Calculated properties

## C₃₀H₃₆Br₂N₂O₄ (P1̄), P = 1.5 GPa
optB88-vdW results
remark: doubtful
directionally averaged hole effective mass (harmonic mean): 2.312 m0

## V₂CrFe (Fm3̄m), applied [110]–[001] shear of +3%
HSE06 results
average DOS within approximately ±0.2 eV of the Fermi level: 0.214 states/eV per atom
Fermi velocity averaged over the Fermi surface: 4.266 10⁵ m/s
E_strain: 3.673 meV/atom
shearing stress: 3.376 GPa

## MgNbVO₆ (Cm)
LDA+U results
volume per atom: 11.3 Å3/atom

## CaCoS₂O₈ (C2/m)
GW (G0W0 from HSE06) results
calculated band gap E_g: 7.73 eV